Calculated properties

CuPt-ordered GaP0.5As0.5, (11-20)-oriented surface, 8.0 Å film by DFT (PBE) => ionization potential 5.15 eV